When a two-dimensional structure of HfPtSSe3 (space group Pm) (2 layers) is calculated with r2SCAN meta-GGA (remark: doubtful), the electron affinity is 4.83 eV.
When the (100) surface plane of In2GaP3 (space group I-4m2) (6.1 Å film) is calculated with PBEsol+D3(BJ), the electron affinity is 4.71 eV.
In the lab, SiC (phase not stated) shows an electron affinity of 4 eV. We ran rev-vdW-DF2 on a two-dimensional structure of silicon carbide (space group P-6m2) (2 layers) (remark: doubtful) and found that its electron affinity is 2.94 eV.
When the (100) surface of SiGe (space group Pmma) (11.9 Å film, hydrogen-capped) is calculated with HSE06@PBE, the electron affinity is 3.28 eV.